Simulation summary

crystal & space group & case & method & onset of the high-absorption region (α ≥ 10/μm) [eV] & optical reflectivity at a wavelength of 589 nm [%] & 589 nm refractive index & imaginary refractive index (589 nm) & 193 nm refractive index & imaginary refractive index (193 nm) & experiment \\
\hline
cubic thallium strontium fluoride TlSrF$_{3}$ & Pm$\bar{3}$m, no. 221 & at the lattice parameters of TlYbF$_{3}$ & PBEsol & 4.471 & 9.673 & 1.903 & 0.000 & 2.107 & 0.889 & - \\
monoclinic Mg$_{2}$S$_{2}$SeTeZn$_{2}$ & Pm, no. 6 & - & HSE06 & 4.266 & 16.06 & 2.338 & 0.001 & 2.480 & 1.555 & - \\
K2NiF4-type Ca$_{2}$GeO$_{4}$ & - & under biaxial strain of +0.75% in the (100) plane & HSE06 & 6.423 & 8.649 & 1.833 & 0.000 & 2.202 & 0.151 & - \\
double perovskite CoFeLa$_{2}$O$_{6}$ & R$\bar{3}$, no. 148 & - & HSE06 & 3.672 & 18.28 & 2.494 & 0.000 & 1.833 & 0.813 & - \\
tetragonal Bi$_{2}$CuNaO$_{2}$S$_{2}$ & P$\bar{4}$m2, no. 115 & - & N12-SX & 3.104 & 26.68 & 3.130 & 0.139 & 2.249 & 2.165 & - \\
trigonal O$_{6}$S$_{2}$Zr & P$\bar{3}$m1, no. 164 & - & DD-RSH-CAM & 7.338 & 7.183 & 1.732 & 0.000 & 2.064 & 0.000 & - \\
double perovskite Ba$_{2}$O$_{6}$SbY & - & - & GW (G0W0 from r2SCAN) & 7.221 & 9.618 & 1.899 & 0.000 & 2.292 & 0.001 & - \\
cubic magnesium selenide MgSe & I$\bar{4}$3m, no. 217 & - & evGW0@r2SCAN & 5.765 & 8.725 & 1.838 & 0.000 & 2.779 & 0.418 & MgSe (phase not stated): refractive index = 2.42 (at 589 nm) \\
cubic calcium titanium lead oxide CaTiPb$_{2}$O$_{6}$ & F$\bar{4}$3m, no. 216 & at the lattice parameters of CaZrPb$_{2}$O$_{6}$ & HSEsol+SOC & 3.748 & 17.60 & 2.446 & 0.000 & 2.223 & 1.534 & - \\
tetragonal Cu$_{2}$LuO$_{2}$ScSe$_{2}$ & P4mm, no. 99 & uniaxial strain ∥ [110]: -1.5% & r2SCAN & 2.335 & 29.19 & 3.342 & 0.162 & 2.495 & 2.119 & - \\
monoclinic CuLi$_{2}$S$_{4}$Sb & Pc, no. 7 & under biaxial strain of -2% in the (001) plane & Hartree-Fock & 9.022 & 8.733 & 1.839 & 0.000 & 2.019 & 0.000 & - \\
cubic calcium hafnium lead oxide CaHfPb$_{2}$O$_{6}$ & F$\bar{4}$3m, no. 216 & - & mBJ & 4.575 & 13.21 & 2.142 & 0.000 & 2.172 & 1.152 & - \\
trigonal CdGeO$_{5}$Sc$_{2}$ & P3m1, no. 156 & at the lattice parameters of Sc$_{2}$ZnGeO$_{5}$ & r2SCAN+rVV10 & 2.586 & 21.34 & 2.717 & 0.000 & 2.122 & 1.324 & - \\
monoclinic GeH$_{4}$ & C2/c, no. 15 & - & r2SCAN+rVV10 & 3.378 & 16.08 & 2.338 & 0.040 & 1.546 & 1.260 & - \\
rhombohedral Cl$_{3}$Ge & R$\bar{3}$, no. 148 & at 1 gigapascals & rev-vdW-DF2 & 3.331 & 12.18 & 2.072 & 0.000 & 2.416 & 0.968 & - \\
rhombohedral S$_{3}$Sb$_{2}$ & R$\bar{3}$c, no. 167 & at 0.5 gigapascals & HSEsol & 2.359 & 34.83 & 3.878 & 0.075 & 1.301 & 2.396 & S3Sb2 (Pnma) at ambient pressure: refractive index = 3.308 (at 1550 nm, crystalline state, ellipsometry) \\
monoclinic As$_{2}$Ga$_{5}$P$_{3}$ & C2, no. 5 & - & r2SCAN & 2.660 & 32.47 & 3.646 & 0.114 & 1.485 & 2.962 & - \\
hexagonal LiO & - & uniaxial strain ∥ [1$\bar{1}$00]: -0.75% & DD-r2SCANH & 7.473 & 4.940 & 1.571 & 0.000 & 1.748 & 0.001 & - \\
MoO$_{3}$-II & - & - & r2SCAN & 3.403 & 20.44 & 2.650 & 0.000 & 1.558 & 1.276 & MoO3 (Pnma): refractive index = 2.3 \\
monoclinic GaMgN$_{3}$Si & Cc, no. 9 & - & DD-r2SCANH & 6.620 & 11.13 & 2.001 & 0.000 & 2.461 & 0.127 & - \\
orthorhombic rubidium silver zirconium selenide Rb$_{2}$Ag$_{2}$ZrSe$_{4}$ & C222, no. 21 & at 1 gigapascals & r2SCAN & 2.874 & 20.33 & 2.642 & 0.000 & 1.907 & 1.058 & - \\
rhombohedral lead hafnium oxide PbHfO$_{3}$ & R3c, no. 161 & - & TASK & 5.011 & 13.91 & 2.190 & 0.000 & 3.229 & 0.831 & - \\
tetragonal Pb$_{2}$SeTe$_{3}$Zn$_{2}$ & P$\bar{4}$m2, no. 115 & at 1.5 gigapascals & r2SCANh & 1.873 & 32.30 & 3.537 & 0.561 & 1.471 & 2.119 & - \\
tetragonal AgBaO$_{4}$P & P$\bar{4}$2$_{1}$m, no. 113 & - & OFR2 & 4.812 & 8.829 & 1.845 & 0.000 & 2.018 & 0.647 & - \\